According to revTPSS, Ba6In4O10TeSe (space group I4/mmm, tetragonal) (remark: doubtful: it includes the strain energy of another functional's geometry) has an alloy formation enthalpy from the P4/mmm parent compounds Ba3In2O5Se and Ba3In2O5Te of 3.015 meV/atom.